Computed values

* orthorhombic TiTa₃ in Cmmm, #65: r2SCAN meta-GGA density 13.70 g/cm³, energy above competing phases 48 meV/atom, cohesive energy 7.10 eV/atom, states at Fermi level 1.36 per eV per atom
* RuGa2 in Fddd: HSE06 with spin-orbit coupling where it matters, at 300 K density-of-states mass of the holes in HSE06 0.20 mₑ
* monoclinic HfNb₃N₆ in P2₁/m, #11: r2SCAN meta-GGA surface energy of the lowest termination of the easiest face 0.99 J/m², work function of the lowest termination of the easiest face 4.91 eV
* BeAl2O4 in Pnma: r2SCAN+U shear modulus 163 GPa, Young's modulus 398 GPa [expt.: shear modulus = 160 GPa (chrysoberyl, single crystal, 298 K, isotropic average), Young's modulus = 451 GPa (alexandrite)]
* La4Zn2O in Fd-3m: r2SCAN meta-GGA energy of formation -1.0 eV per atom
* orthorhombic HfBeTl in Cmcm, #63: HSE06 hybrid DFT theoretical band gap 0.0 eV
* cubic YCu₅ in F4̄3m, #216: r2SCAN meta-GGA energy of formation -0.2 eV per atom
* powellite (calcium molybdenum oxide): r2SCAN+rVV10 net moment 0.0 μB per atom
* cubic Y₇MoNi₈Bi₈ in F4̄3m, #216: HSEsol largest atomic moment 1.52 μB, magnetisation 0.07 T
* tetragonal MgZnSi₂P₄ in I4̄, #82: HSE06 hybrid DFT theoretical least direct gap 2.01 eV
* orthorhombic YIrCu (211) surface in Imma, #74: r2SCAN+rVV10 work function 3.7 eV
* Ne63Tl in Fm-3m: r2SCAN meta-GGA volume 20 Å³ per atom